Relaxed structures from a DFT study of Ir(hfac)(CO)2 adsorbed on Ir(111) precovered with 6.2 CH3 per nm²

They can include metastable forms and reference structures, such as a clean host or a free molecule. Learned potentials proposed many of the starting structures, and made any amorphous part.

A slab (C17F6H31Ir151O4), relaxed in rev-vdW-DF2 with the first 100 atoms held:
209
Lattice="13.643 0 0 -6.8215 11.8152 0 0 0 30" pbc="T T F"
Ir 1.364 0.788 6
Ir 4.093 0.788 6
Ir 6.821 0.788 6
Ir 9.55 0.788 6
Ir 12.279 0.788 6
Ir 0 3.151 6
Ir 2.729 3.151 6
Ir 5.457 3.151 6
Ir 8.186 3.151 6
Ir 10.914 3.151 6
Ir -1.364 5.514 6
Ir 1.364 5.514 6
Ir 4.093 5.514 6
Ir 6.822 5.514 6
Ir 9.55 5.514 6
Ir -2.729 7.877 6
Ir 0 7.877 6
Ir 2.729 7.877 6
Ir 5.457 7.877 6
Ir 8.186 7.877 6
Ir -4.093 10.24 6
Ir -1.364 10.24 6
Ir 1.364 10.24 6
Ir 4.093 10.24 6
Ir 6.822 10.24 6
Ir 0 0 8.228
Ir 2.729 0 8.228
Ir 5.457 0 8.228
Ir 8.186 0 8.228
Ir 10.914 0 8.228
Ir -1.364 2.363 8.228
Ir 1.364 2.363 8.228
Ir 4.093 2.363 8.228
Ir 6.822 2.363 8.228
Ir 9.55 2.363 8.228
Ir -2.729 4.726 8.228
Ir 0 4.726 8.228
Ir 2.729 4.726 8.228
Ir 5.457 4.726 8.228
Ir 8.186 4.726 8.228
Ir -4.093 7.089 8.228
Ir -1.364 7.089 8.228
Ir 1.364 7.089 8.228
Ir 4.093 7.089 8.228
Ir 6.821 7.089 8.228
Ir -5.457 9.452 8.228
Ir -2.729 9.452 8.228
Ir 0 9.452 8.228
Ir 2.729 9.452 8.228
Ir 5.457 9.452 8.228
Ir 0 1.575 10.456
Ir 2.729 1.575 10.456
Ir 5.457 1.575 10.456
Ir 8.186 1.575 10.456
Ir 10.914 1.575 10.456
Ir -1.364 3.938 10.456
Ir 1.364 3.938 10.456
Ir 4.093 3.938 10.456
Ir 6.822 3.938 10.456
Ir 9.55 3.938 10.456
Ir -2.729 6.301 10.456
Ir 0 6.301 10.456
Ir 2.729 6.301 10.456
Ir 5.457 6.301 10.456
Ir 8.186 6.301 10.456
Ir -4.093 8.665 10.456
Ir -1.364 8.665 10.456
Ir 1.364 8.665 10.456
Ir 4.093 8.665 10.456
Ir 6.821 8.665 10.456
Ir -5.457 11.027 10.456
Ir -2.729 11.027 10.456
Ir 0 11.027 10.456
Ir 2.729 11.027 10.456
Ir 5.457 11.027 10.456
Ir 1.364 0.788 12.684
Ir 4.093 0.788 12.684
Ir 6.821 0.788 12.684
Ir 9.55 0.788 12.684
Ir 12.279 0.788 12.684
Ir 0 3.151 12.684
Ir 2.729 3.151 12.684
Ir 5.457 3.151 12.684
Ir 8.186 3.151 12.684
Ir 10.914 3.151 12.684
Ir -1.364 5.514 12.684
Ir 1.364 5.514 12.684
Ir 4.093 5.514 12.684
Ir 6.822 5.514 12.684
Ir 9.55 5.514 12.684
Ir -2.729 7.877 12.684
Ir 0 7.877 12.684
Ir 2.729 7.877 12.684
Ir 5.457 7.877 12.684
Ir 8.186 7.877 12.684
Ir -4.093 10.24 12.684
Ir -1.364 10.24 12.684
Ir 1.364 10.24 12.684
Ir 4.093 10.24 12.684
Ir 6.822 10.24 12.684
Ir 2.717 0.005 14.928
Ir 8.177 0.001 14.933
Ir -1.35 2.369 14.895
Ir 1.383 2.362 14.926
Ir 4.087 2.358 14.904
Ir 6.838 2.367 14.914
Ir 9.541 2.357 14.893
Ir -2.719 4.716 14.898
Ir 0.005 4.708 14.927
Ir 5.46 4.717 14.902
Ir 8.17 4.734 14.913
Ir -1.351 7.091 14.903
Ir 1.377 7.086 14.905
Ir 4.089 7.09 14.904
Ir 6.827 7.089 14.896
Ir 9.542 7.079 14.889
Ir -2.711 9.446 14.886
Ir 2.73 9.441 14.901
Ir -5.463 9.469 14.897
Ir 5.431 9.452 14.945
Ir -6.813 11.804 14.928
Ir -1.346 11.807 14.892
Ir 4.101 11.806 14.895
Ir 2.716 4.746 14.952
Ir 0.004 9.449 14.954
Ir 5.476 1.574 17.036
Ir 10.926 1.586 17.024
Ir 4.111 3.919 17.046
Ir 9.533 3.953 17.034
Ir -2.734 6.289 17.034
Ir 5.495 6.29 17.041
Ir -4.084 8.664 17.025
Ir 6.844 8.655 17.043
Ir -2.72 11.007 17.031
Ir 2.724 11.021 17.049
Ir 0.012 1.576 17.052
Ir -0.012 6.29 17.058
Ir 1.359 8.663 17.096
Ir 2.779 1.556 17.199
Ir 8.23 1.581 17.189
Ir -1.412 3.933 17.195
Ir 1.334 3.91 17.198
Ir 6.805 3.936 17.196
Ir 8.201 6.334 17.205
Ir -1.381 8.623 17.187
Ir -5.44 11 17.202
Ir -0.023 11.031 17.198
Ir 5.446 11.085 17.199
Ir 2.731 6.239 17.307
Ir 4.149 8.71 17.308
C 8.751 1.46 19.245
C 3.205 6.067 19.181
C 4.523 8.473 19.195
C 3.196 1.501 19.282
C 1.178 3.845 19.309
C 6.585 3.93 19.304
C -1.903 3.974 19.264
C 8.375 6.579 19.307
C -1.63 8.327 19.274
C -5.322 10.656 19.293
C -0.41 11.231 19.273
C 5.252 11.481 19.281
H 10.657 4.083 19.446
Ir 2.548 7.984 19.389
H 8.924 0.413 19.531
H 12.447 0.669 19.537
H 9.652 2.038 19.496
H -1.797 7.271 19.527
H -1.382 10.805 19.547
H 6.427 0.466 19.584
H 3.773 0.607 19.553
H 3.76 2.391 19.594
H 0.561 2.992 19.62
H 6.062 3.02 19.632
H 6.007 4.801 19.635
H 8.922 7.498 19.564
H -2.488 8.91 19.641
H 7.744 9.768 19.587
H -4.277 10.515 19.602
H 4.204 11.404 19.599
H -1.569 3.039 19.734
H 2.179 3.74 19.729
H -1.394 4.829 19.728
H 0.725 4.774 19.674
H 8.919 5.72 19.724
H 7.369 6.634 19.742
H 2.233 1.479 19.805
H 7.906 1.857 19.82
H 7.586 3.963 19.751
H -0.712 8.671 19.763
H 0.386 10.684 19.792
H 5.843 10.731 19.814
H -5.732 11.539 19.799
O 3.673 5.429 20.067
O 5.309 8.459 20.085
O 1.106 7.12 20.609
O 2.454 9.671 20.607
C 0.771 7.542 21.767
C 1.901 9.717 21.757
F -1.254 6.298 21.902
F 3.299 11.617 22.139
F 7.958 0.084 22.296
C 1.098 8.754 22.372
C -0.082 6.518 22.541
C 2.155 11.032 22.524
F 0.57 5.342 22.628
H 0.737 8.948 23.378
F -0.368 6.934 23.793
F 2.217 10.819 23.858

A slab (C17F6H31Ir151O4), relaxed in rev-vdW-DF2 with the first 100 atoms held:
209
Lattice="13.643 0 0 -6.8215 11.8152 0 0 0 30" pbc="T T F"
Ir 1.364 0.788 6
Ir 4.093 0.788 6
Ir 6.821 0.788 6
Ir 9.55 0.788 6
Ir 12.279 0.788 6
Ir 0 3.151 6
Ir 2.729 3.151 6
Ir 5.457 3.151 6
Ir 8.186 3.151 6
Ir 10.914 3.151 6
Ir -1.364 5.514 6
Ir 1.364 5.514 6
Ir 4.093 5.514 6
Ir 6.822 5.514 6
Ir 9.55 5.514 6
Ir -2.729 7.877 6
Ir 0 7.877 6
Ir 2.729 7.877 6
Ir 5.457 7.877 6
Ir 8.186 7.877 6
Ir -4.093 10.24 6
Ir -1.364 10.24 6
Ir 1.364 10.24 6
Ir 4.093 10.24 6
Ir 6.822 10.24 6
Ir 0 0 8.228
Ir 2.729 0 8.228
Ir 5.457 0 8.228
Ir 8.186 0 8.228
Ir 10.914 0 8.228
Ir -1.364 2.363 8.228
Ir 1.364 2.363 8.228
Ir 4.093 2.363 8.228
Ir 6.822 2.363 8.228
Ir 9.55 2.363 8.228
Ir -2.729 4.726 8.228
Ir 0 4.726 8.228
Ir 2.729 4.726 8.228
Ir 5.457 4.726 8.228
Ir 8.186 4.726 8.228
Ir -4.093 7.089 8.228
Ir -1.364 7.089 8.228
Ir 1.364 7.089 8.228
Ir 4.093 7.089 8.228
Ir 6.821 7.089 8.228
Ir -5.457 9.452 8.228
Ir -2.729 9.452 8.228
Ir 0 9.452 8.228
Ir 2.729 9.452 8.228
Ir 5.457 9.452 8.228
Ir 0 1.575 10.456
Ir 2.729 1.575 10.456
Ir 5.457 1.575 10.456
Ir 8.186 1.575 10.456
Ir 10.914 1.575 10.456
Ir -1.364 3.938 10.456
Ir 1.364 3.938 10.456
Ir 4.093 3.938 10.456
Ir 6.822 3.938 10.456
Ir 9.55 3.938 10.456
Ir -2.729 6.301 10.456
Ir 0 6.301 10.456
Ir 2.729 6.301 10.456
Ir 5.457 6.301 10.456
Ir 8.186 6.301 10.456
Ir -4.093 8.665 10.456
Ir -1.364 8.665 10.456
Ir 1.364 8.665 10.456
Ir 4.093 8.665 10.456
Ir 6.821 8.665 10.456
Ir -5.457 11.027 10.456
Ir -2.729 11.027 10.456
Ir 0 11.027 10.456
Ir 2.729 11.027 10.456
Ir 5.457 11.027 10.456
Ir 1.364 0.788 12.684
Ir 4.093 0.788 12.684
Ir 6.821 0.788 12.684
Ir 9.55 0.788 12.684
Ir 12.279 0.788 12.684
Ir 0 3.151 12.684
Ir 2.729 3.151 12.684
Ir 5.457 3.151 12.684
Ir 8.186 3.151 12.684
Ir 10.914 3.151 12.684
Ir -1.364 5.514 12.684
Ir 1.364 5.514 12.684
Ir 4.093 5.514 12.684
Ir 6.822 5.514 12.684
Ir 9.55 5.514 12.684
Ir -2.729 7.877 12.684
Ir 0 7.877 12.684
Ir 2.729 7.877 12.684
Ir 5.457 7.877 12.684
Ir 8.186 7.877 12.684
Ir -4.093 10.24 12.684
Ir -1.364 10.24 12.684
Ir 1.364 10.24 12.684
Ir 4.093 10.24 12.684
Ir 6.822 10.24 12.684
Ir 2.737 0.01 14.918
Ir 5.456 0.006 14.939
Ir 8.179 0.006 14.895
Ir -1.364 2.384 14.895
Ir 1.381 2.361 14.886
Ir 6.819 2.364 14.92
Ir 9.525 2.353 14.918
Ir -2.71 4.735 14.921
Ir -0.014 4.736 14.918
Ir 2.74 4.715 14.889
Ir 5.46 4.714 14.924
Ir 8.188 4.724 14.895
Ir -4.091 7.088 14.948
Ir -1.362 7.07 14.914
Ir 1.351 7.082 14.893
Ir 4.101 7.102 14.884
Ir 6.829 7.105 14.908
Ir -2.729 9.441 14.891
Ir 8.182 9.438 14.918
Ir -0.002 9.481 14.917
Ir 2.743 9.452 14.896
Ir 4.104 11.808 14.895
Ir 6.815 11.803 14.889
Ir 4.098 2.365 14.957
Ir 5.458 9.454 14.954
Ir 0.009 1.575 17.024
Ir 10.922 1.575 17.031
Ir 1.368 3.938 17.034
Ir 9.596 3.937 17.044
Ir 2.739 6.299 17.02
Ir 5.426 6.335 17.029
Ir -1.329 8.635 17.043
Ir 1.377 8.66 17.028
Ir -5.504 11.042 17.031
Ir 2.755 11.021 17.039
Ir 5.459 1.604 17.107
Ir 8.206 6.301 17.081
Ir -4.059 8.711 17.14
Ir -2.723 11.016 17.105
Ir 2.703 1.581 17.19
Ir -1.343 3.913 17.21
Ir 4.082 3.965 17.193
Ir 6.85 3.997 17.158
Ir -2.724 6.305 17.207
Ir 0.04 6.308 17.208
Ir 4.056 8.647 17.199
Ir 6.838 8.656 17.209
Ir 5.456 11.073 17.197
Ir 8.234 1.613 17.309
Ir 0.008 10.975 17.304
C 7.41 4.879 19.004
H 7.925 5.906 19.017
C -3.533 9.698 18.951
H -2.941 10.705 18.992
C 8.594 1.488 19.211
C 0.318 10.713 19.196
C 2.456 1.474 19.292
C -1.245 3.447 19.282
C 3.983 4.251 19.29
C -2.928 6.392 19.32
C 0.451 6.489 19.285
C 6.994 8.428 19.314
C 3.675 8.486 19.287
C 5.403 11.449 19.29
Ir 6.646 0.876 19.405
H 11.683 0.559 19.532
H -0.644 2.545 19.483
H 8.117 4.238 19.549
H -2.869 9.048 19.539
H -4.44 9.96 19.514
H 2.078 0.489 19.6
H 1.747 2.241 19.634
H 2.95 4.138 19.646
H 6.5 5.061 19.592
H 4.343 5.25 19.578
H 1.315 5.871 19.572
H -3.901 6.802 19.619
H 0.653 7.531 19.571
H 3.265 7.499 19.55
H 8.015 8.166 19.617
H 2.958 9.251 19.611
H 11.386 3.266 19.67
H -2.823 5.385 19.739
H -2.145 7.045 19.726
H 6.322 7.63 19.655
H 6.431 11.538 19.674
H 3.433 1.65 19.756
H 4.619 3.49 19.756
H -0.78 4.293 19.8
H -0.434 6.14 19.827
H 4.625 8.624 19.812
H 6.714 9.374 19.793
H 4.888 10.614 19.778
O 9.364 1.632 20.104
O 0.604 9.99 20.095
O 5.148 0.032 20.591
O 6.577 2.487 20.718
C 4.839 0.381 21.778
C 6.045 2.5 21.878
F -4.151 11.237 21.964
F 5.73 4.836 22.153
F -2.439 9.922 22.302
C 5.219 1.538 22.459
C -2.898 11.176 22.481
F 7.714 4.035 22.598
C 6.396 3.773 22.671
H 4.88 1.683 23.48
F -2.992 11.405 23.808
F 6.056 3.673 23.974

A slab (C17F6H31Ir151O4), relaxed in rev-vdW-DF2 with the first 100 atoms held:
209
Lattice="13.643 0 0 -6.8215 11.8152 0 0 0 30" pbc="T T F"
Ir 1.364 0.788 6
Ir 4.093 0.788 6
Ir 6.821 0.788 6
Ir 9.55 0.788 6
Ir 12.279 0.788 6
Ir 0 3.151 6
Ir 2.729 3.151 6
Ir 5.457 3.151 6
Ir 8.186 3.151 6
Ir 10.914 3.151 6
Ir -1.364 5.514 6
Ir 1.364 5.514 6
Ir 4.093 5.514 6
Ir 6.822 5.514 6
Ir 9.55 5.514 6
Ir -2.729 7.877 6
Ir 0 7.877 6
Ir 2.729 7.877 6
Ir 5.457 7.877 6
Ir 8.186 7.877 6
Ir -4.093 10.24 6
Ir -1.364 10.24 6
Ir 1.364 10.24 6
Ir 4.093 10.24 6
Ir 6.822 10.24 6
Ir 0 0 8.228
Ir 2.729 0 8.228
Ir 5.457 0 8.228
Ir 8.186 0 8.228
Ir 10.914 0 8.228
Ir -1.364 2.363 8.228
Ir 1.364 2.363 8.228
Ir 4.093 2.363 8.228
Ir 6.822 2.363 8.228
Ir 9.55 2.363 8.228
Ir -2.729 4.726 8.228
Ir 0 4.726 8.228
Ir 2.729 4.726 8.228
Ir 5.457 4.726 8.228
Ir 8.186 4.726 8.228
Ir -4.093 7.089 8.228
Ir -1.364 7.089 8.228
Ir 1.364 7.089 8.228
Ir 4.093 7.089 8.228
Ir 6.821 7.089 8.228
Ir -5.457 9.452 8.228
Ir -2.729 9.452 8.228
Ir 0 9.452 8.228
Ir 2.729 9.452 8.228
Ir 5.457 9.452 8.228
Ir 0 1.575 10.456
Ir 2.729 1.575 10.456
Ir 5.457 1.575 10.456
Ir 8.186 1.575 10.456
Ir 10.914 1.575 10.456
Ir -1.364 3.938 10.456
Ir 1.364 3.938 10.456
Ir 4.093 3.938 10.456
Ir 6.822 3.938 10.456
Ir 9.55 3.938 10.456
Ir -2.729 6.301 10.456
Ir 0 6.301 10.456
Ir 2.729 6.301 10.456
Ir 5.457 6.301 10.456
Ir 8.186 6.301 10.456
Ir -4.093 8.665 10.456
Ir -1.364 8.665 10.456
Ir 1.364 8.665 10.456
Ir 4.093 8.665 10.456
Ir 6.821 8.665 10.456
Ir -5.457 11.027 10.456
Ir -2.729 11.027 10.456
Ir 0 11.027 10.456
Ir 2.729 11.027 10.456
Ir 5.457 11.027 10.456
Ir 1.364 0.788 12.684
Ir 4.093 0.788 12.684
Ir 6.821 0.788 12.684
Ir 9.55 0.788 12.684
Ir 12.279 0.788 12.684
Ir 0 3.151 12.684
Ir 2.729 3.151 12.684
Ir 5.457 3.151 12.684
Ir 8.186 3.151 12.684
Ir 10.914 3.151 12.684
Ir -1.364 5.514 12.684
Ir 1.364 5.514 12.684
Ir 4.093 5.514 12.684
Ir 6.822 5.514 12.684
Ir 9.55 5.514 12.684
Ir -2.729 7.877 12.684
Ir 0 7.877 12.684
Ir 2.729 7.877 12.684
Ir 5.457 7.877 12.684
Ir 8.186 7.877 12.684
Ir -4.093 10.24 12.684
Ir -1.364 10.24 12.684
Ir 1.364 10.24 12.684
Ir 4.093 10.24 12.684
Ir 6.822 10.24 12.684
Ir 2.725 0.012 14.905
Ir 10.921 0.004 14.932
Ir 1.37 2.367 14.93
Ir 4.079 2.359 14.903
Ir 6.818 2.376 14.906
Ir 9.558 2.354 14.906
Ir 12.27 2.354 14.904
Ir -2.732 4.739 14.906
Ir 0.008 4.716 14.906
Ir 2.72 4.717 14.904
Ir 5.464 4.73 14.931
Ir 8.172 4.722 14.904
Ir -4.087 7.092 14.931
Ir -1.378 7.084 14.904
Ir 1.36 7.101 14.906
Ir 4.1 7.079 14.906
Ir 6.813 7.08 14.904
Ir -5.451 9.443 14.904
Ir -2.736 9.443 14.903
Ir 2.715 9.448 14.904
Ir 0.007 9.456 14.931
Ir 5.453 9.465 14.906
Ir -1.356 11.806 14.904
Ir 1.356 11.806 14.905
Ir 6.807 11.811 14.903
Ir 5.447 1.582 17.049
Ir 8.182 1.565 17.05
Ir 9.54 3.945 17.05
Ir 2.723 6.289 17.049
Ir 4.083 8.671 17.05
Ir 6.816 8.652 17.05
Ir -5.47 11.034 17.047
Ir -2.731 11.017 17.047
Ir -0.013 1.571 17.064
Ir -1.369 3.928 17.05
Ir 4.081 3.932 17.064
Ir -0.011 6.307 17.05
Ir 8.173 6.296 17.065
Ir -1.374 8.659 17.064
Ir 2.717 11.023 17.065
Ir 2.733 1.557 17.209
Ir 10.903 1.592 17.215
Ir 6.827 3.923 17.216
Ir 1.354 3.953 17.214
Ir -2.725 6.286 17.214
Ir 5.445 6.317 17.214
Ir 1.371 8.648 17.21
Ir -4.102 8.683 17.198
Ir -0.012 11.045 17.213
Ir 5.463 11.012 17.218
C 2.845 1.322 19.311
C 10.771 1.8 19.322
C 6.943 3.707 19.324
C 1.229 4.15 19.322
C -2.62 6.095 19.323
C 5.297 6.518 19.321
C 1.488 8.434 19.316
C -4.227 8.922 19.298
C 5.589 10.796 19.325
C -0.153 11.253 19.319
H 3.378 0.395 19.579
H 6.148 0.367 19.599
H 10.261 2.735 19.598
H 7.467 2.779 19.6
H 0.719 5.083 19.603
H -2.006 5.228 19.614
H 1.991 7.497 19.598
H 4.802 7.461 19.597
H -4.829 9.804 19.564
H 6.112 9.867 19.599
H 10.207 0.951 19.732
H 1.825 1.279 19.721
H 11.786 1.811 19.744
H 3.383 2.177 19.744
H 0.665 3.3 19.731
H 5.923 3.675 19.734
H 2.245 4.159 19.743
H 7.486 4.563 19.747
H 4.713 5.677 19.722
H 10.009 5.965 19.727
H 6.308 6.507 19.749
H -2.171 7.008 19.738
H 8.947 8.02 19.715
H 0.465 8.428 19.719
H -3.212 9.04 19.71
H 2.049 9.281 19.736
H -0.713 10.396 19.725
H 4.572 10.768 19.741
H 0.86 11.27 19.746
H 6.137 11.653 19.744
F 8.167 6.706 21.825
F 6.909 8.483 22.009
O -0.224 6.114 22.139
C -0.685 7.164 22.263
F 3.967 1.443 22.375
C 7.979 7.838 22.526
O -3.317 8.067 22.471
C -4.405 8.727 22.517
Ir -1.426 8.843 22.456
C 0.274 9.559 22.482
O 1.331 10.019 22.514
F 1.829 1.031 22.57
C -4.57 10.11 22.623
H -5.578 10.516 22.649
O -2.246 10.701 22.669
C -3.489 10.983 22.716
C 3.062 0.661 22.983
F 7.678 7.494 23.802
F 3.136 0.894 24.317

A slab (C17F6H31Ir151O4), relaxed in rev-vdW-DF2 with the first 100 atoms held:
209
Lattice="13.643 0 0 -6.8215 11.8152 0 0 0 35" pbc="T T F"
Ir 1.364 0.788 6
Ir 4.093 0.788 6
Ir 6.821 0.788 6
Ir 9.55 0.788 6
Ir 12.279 0.788 6
Ir 0 3.151 6
Ir 2.729 3.151 6
Ir 5.457 3.151 6
Ir 8.186 3.151 6
Ir 10.914 3.151 6
Ir -1.364 5.514 6
Ir 1.364 5.514 6
Ir 4.093 5.514 6
Ir 6.822 5.514 6
Ir 9.55 5.514 6
Ir -2.729 7.877 6
Ir 0 7.877 6
Ir 2.729 7.877 6
Ir 5.457 7.877 6
Ir 8.186 7.877 6
Ir -4.093 10.24 6
Ir -1.364 10.24 6
Ir 1.364 10.24 6
Ir 4.093 10.24 6
Ir 6.822 10.24 6
Ir 0 0 8.228
Ir 2.729 0 8.228
Ir 5.457 0 8.228
Ir 8.186 0 8.228
Ir 10.914 0 8.228
Ir -1.364 2.363 8.228
Ir 1.364 2.363 8.228
Ir 4.093 2.363 8.228
Ir 6.822 2.363 8.228
Ir 9.55 2.363 8.228
Ir -2.729 4.726 8.228
Ir 0 4.726 8.228
Ir 2.729 4.726 8.228
Ir 5.457 4.726 8.228
Ir 8.186 4.726 8.228
Ir -4.093 7.089 8.228
Ir -1.364 7.089 8.228
Ir 1.364 7.089 8.228
Ir 4.093 7.089 8.228
Ir 6.821 7.089 8.228
Ir -5.457 9.452 8.228
Ir -2.729 9.452 8.228
Ir 0 9.452 8.228
Ir 2.729 9.452 8.228
Ir 5.457 9.452 8.228
Ir 0 1.575 10.456
Ir 2.729 1.575 10.456
Ir 5.457 1.575 10.456
Ir 8.186 1.575 10.456
Ir 10.914 1.575 10.456
Ir -1.364 3.938 10.456
Ir 1.364 3.938 10.456
Ir 4.093 3.938 10.456
Ir 6.822 3.938 10.456
Ir 9.55 3.938 10.456
Ir -2.729 6.301 10.456
Ir 0 6.301 10.456
Ir 2.729 6.301 10.456
Ir 5.457 6.301 10.456
Ir 8.186 6.301 10.456
Ir -4.093 8.665 10.456
Ir -1.364 8.665 10.456
Ir 1.364 8.665 10.456
Ir 4.093 8.665 10.456
Ir 6.821 8.665 10.456
Ir -5.457 11.027 10.456
Ir -2.729 11.027 10.456
Ir 0 11.027 10.456
Ir 2.729 11.027 10.456
Ir 5.457 11.027 10.456
Ir 1.364 0.788 12.684
Ir 4.093 0.788 12.684
Ir 6.821 0.788 12.684
Ir 9.55 0.788 12.684
Ir 12.279 0.788 12.684
Ir 0 3.151 12.684
Ir 2.729 3.151 12.684
Ir 5.457 3.151 12.684
Ir 8.186 3.151 12.684
Ir 10.914 3.151 12.684
Ir -1.364 5.514 12.684
Ir 1.364 5.514 12.684
Ir 4.093 5.514 12.684
Ir 6.822 5.514 12.684
Ir 9.55 5.514 12.684
Ir -2.729 7.877 12.684
Ir 0 7.877 12.684
Ir 2.729 7.877 12.684
Ir 5.457 7.877 12.684
Ir 8.186 7.877 12.684
Ir -4.093 10.24 12.684
Ir -1.364 10.24 12.684
Ir 1.364 10.24 12.684
Ir 4.093 10.24 12.684
Ir 6.822 10.24 12.684
Ir 2.724 0.012 14.906
Ir 10.921 0.004 14.931
Ir 1.371 2.367 14.932
Ir 4.078 2.358 14.904
Ir 6.818 2.375 14.907
Ir 9.558 2.353 14.906
Ir 12.27 2.354 14.904
Ir -2.732 4.738 14.906
Ir 0.008 4.716 14.906
Ir 2.72 4.716 14.905
Ir 5.463 4.73 14.931
Ir 8.172 4.722 14.903
Ir -4.087 7.093 14.931
Ir -1.378 7.084 14.903
Ir 1.361 7.101 14.906
Ir 4.101 7.079 14.906
Ir 6.813 7.08 14.904
Ir -5.45 9.442 14.905
Ir -2.737 9.442 14.904
Ir 2.715 9.447 14.904
Ir 0.007 9.456 14.931
Ir 5.454 9.465 14.906
Ir -1.357 11.806 14.906
Ir 1.356 11.806 14.904
Ir 6.807 11.811 14.904
Ir 8.18 1.562 17.05
Ir -1.369 3.926 17.049
Ir 9.54 3.943 17.048
Ir -0.011 6.307 17.049
Ir 2.724 6.289 17.049
Ir 4.083 8.67 17.049
Ir 6.818 8.653 17.05
Ir -5.469 11.033 17.049
Ir -2.733 11.016 17.048
Ir -0.012 1.57 17.064
Ir 5.446 1.582 17.05
Ir 4.081 3.932 17.065
Ir 8.175 6.297 17.064
Ir -1.376 8.657 17.063
Ir 2.717 11.022 17.064
Ir 2.733 1.558 17.216
Ir 10.903 1.591 17.214
Ir 6.829 3.924 17.211
Ir 1.353 3.954 17.214
Ir -2.724 6.284 17.213
Ir 5.446 6.317 17.213
Ir 1.371 8.647 17.214
Ir -4.103 8.681 17.214
Ir -0.012 11.041 17.21
Ir 5.462 11.011 17.215
C 2.842 1.335 19.324
C 10.761 1.796 19.321
C 6.964 3.722 19.318
C 1.221 4.161 19.322
C -2.611 6.062 19.319
C 5.311 6.524 19.321
C 1.496 8.433 19.322
C -4.217 8.9 19.321
C 5.582 10.796 19.323
C -0.171 11.225 19.315
H 6.115 0.331 19.59
H 3.389 0.42 19.599
H 10.238 2.723 19.596
H 7.481 2.792 19.597
H -2.086 5.135 19.594
H 0.695 5.088 19.597
H 2.039 7.517 19.598
H 4.791 7.453 19.596
H -4.738 9.829 19.597
H 6.12 9.877 19.598
H 10.205 0.939 19.728
H 1.821 1.275 19.729
H 11.774 1.818 19.747
H 0.672 3.302 19.732
H 5.948 3.703 19.734
H 2.236 4.189 19.743
H 7.519 4.577 19.73
H 4.755 5.668 19.73
H 10.013 6.031 19.731
H 6.325 6.544 19.744
H -2.067 6.918 19.74
H 8.879 8.044 19.742
H 0.477 8.379 19.731
H -3.197 8.925 19.73
H 2.022 9.301 19.743
H -0.723 10.356 19.703
H 4.563 10.75 19.732
H 6.113 11.661 19.745
H 3.362 2.203 19.751
H 0.837 11.254 19.752
F 5.212 2.13 21.798
F -1.164 8.373 21.877
F 7.058 1.027 22.204
H -0.799 10.681 22.18
F -3.202 7.822 22.443
C 5.924 1.498 22.766
C -2.064 8.388 22.889
C -1.567 10.876 22.924
C 5.068 0.369 23.373
C -2.334 9.814 23.402
F 6.261 2.405 23.696
F -1.576 7.621 23.887
O 4.225 0.793 24.229
O -3.269 9.847 24.269
Ir -3.962 11.492 25.256
C 2.247 1.171 26.147
C -5.198 10.479 26.175
O 1.876 2.109 26.704
O 7.667 9.842 26.738
